DFT results

InGaF4 (space group Pnma)
functional: r2SCANh
energy of formation: -2.60 eV/atom

BeAl₂SiN₄ (space group I4̄2m)
functional: DFT-HSE06
energy of formation: -1.36 eV/atom

Sc5Pd4Pt5ZnSn4 (space group R3m)
functional: DFT-r2SCAN
energy of formation: -0.97 eV/atom

NiAsTe (space group P2₁3)
functional: DFT-r2SCAN
energy of formation: -0.20 eV/atom

Mg₈TiBe₈Sn₁₅P₃₂ (space group P4̄)
functional: r2SCANh
energy of formation: -0.35 eV/atom

NaGaSi₂O₆ (space group Pbca)
functional: BEEF-vdW
energy of formation: -2.43 eV/atom

Hf2TiO6 (space group P212121)
functional: DFT-HSE06
energy of formation: -3.42 eV/atom

AlGeSe (space group R3̄m)
functional: r2SCAN+rVV10
energy of formation: -0.57 eV/atom

HfTiGe₂AsTe (space group P4/nmm), spin-paired calculation
functional: r2SCAN+rVV10
energy of formation: -0.70 eV/atom

Ca₈Mn₇Si₁₇O₄₈ (space group P1)
functional: r2SCAN+U
energy of formation: -3.00 eV/atom

Hf16Zr7Ge8MoO64 (space group P-42m)
functional: DFT-r2SCAN
energy of formation: -3.22 eV/atom

KLa₂AsSe₂ (space group P3̄m1)
functional: r2SCAN+rVV10
energy of formation: -2.00 eV/atom

K₂TeOF₄ (space group Cmcm)
functional: r2SCAN+rVV10
energy of formation: -2.48 eV/atom

Pr₃Pt₃Sb₄ (space group I4̄3d)
functional: DFT-r2SCAN
energy of formation: -1.15 eV/atom

Cs₂GaBTe₅ (space group P1̄)
functional: r2SCAN+rVV10
energy of formation: -0.59 eV/atom

KYPt₄ (space group R3̄m)
functional: DFT-r2SCAN
energy of formation: -0.79 eV/atom

Li₄(C₆H₄BO₃)(C₆H₄O₃N)₃·4H₂O (space group P1)
functional: r2SCAN+D4
energy of formation: -0.57 eV/atom

antiperovskite MgNi₃C
functional: DFT-r2SCAN
energy of formation: -0.11 eV/atom

Zr₅N₆ (space group C2/m)
functional: DFT-r2SCAN
energy of formation: -1.84 eV/atom

WSi2 (space group Fddd)
functional: DFT-r2SCAN
energy of formation: -0.29 eV/atom
measured: WSi2 (tetragonal, I4/mmm): formation enthalpy -92.9 kJ/mol, or -0.321 eV/atom

AlAsO4 (space group Cmmm)
functional: r2SCAN+rVV10
energy of formation: -2.24 eV/atom
measured: AlAsO4 (P3121): formation enthalpy -1431.1 kJ/mol (298.15 K)

Cd₂NbSbO₇ (space group P4₁22)
functional: DFT-r2SCAN
energy of formation: -1.96 eV/atom

Zn₃Al₄O₉ (space group C2/c)
functional: DFT-HSE06
energy of formation: -2.39 eV/atom

InAsSe₃ (space group Cmc2₁)
functional: rev-vdW-DF2
energy of formation: -0.31 eV/atom

HfTaN₃ (space group I4/m), spin-paired calculation
functional: DFT-r2SCAN
energy of formation: -1.44 eV/atom

AgZnF₄ (space group Pc)
functional: DFT-r2SCAN
energy of formation: -1.94 eV/atom

Tl4SrTeSe2 (space group I4/mcm)
functional: r2SCAN+rVV10
energy of formation: -0.85 eV/atom

RbW₁₈Mo₈Bi₄ (space group P4/mmm)
functional: DFT-r2SCAN
energy of formation: 0.04 eV/atom

Cr₂VBO₆ (space group P1̄)
functional: DFT-r2SCAN
energy of formation: -2.53 eV/atom

KLaAuAs (space group P4/mmm)
functional: r2SCAN+rVV10
energy of formation: -0.81 eV/atom

trirutile NiTa₂O₆
functional: DFT-HSE06
energy of formation: -2.65 eV/atom

Pd₃Te₂ (space group R32)
functional: DFT (LDA)
energy of formation: -0.39 eV/atom